Nb4O5 (P42/nmc, #137) | PBEsol+DMFT | maximum PM-phase persistent d-shell moment: 0.107 μB | largest equal-time local magnetic moment of any d shell: 1.575 μB | quasiparticle mass enhancement: 1.135
Be2SnPbAs4 (I-4, #82) | PET-OMAD-S (machine-learned potential) | formation energy: -0.1 eV per atom